Calculated properties

ordered PbTe₀.₅Se₀.₅ in R3̄m was studied in r2SCAN, where its percentage of the positive CTE contribution offset by negative-Grüneisen modes at 300 K (r2SCAN) equals 0.00 %.